{"compound": "monoclinic Ga2AlBN4", "space_group": "Pm", "method": "MACE-MPA-0 (machine-learned potential)", "volume [Å³ per atom]": 9.8}
{"compound": "Mg2PdAl", "space_group": "P4/mmm", "system": "-2.4% uniaxial strain along [100]", "method": "r²SCAN", "volume [Å³ per atom]": 16.8}
{"compound": "Sc5In2N7", "space_group": "C2/m", "system": "C2/m order with 33% unlike pairs", "method": "GGA-PBEsol", "volume [Å³ per atom]": 11.6}
{"compound": "rhombohedral Sc2TiInO6", "space_group": "R3", "system": "under an applied pressure of 2 GPa", "method": "r²SCAN", "volume [Å³ per atom]": 11.7}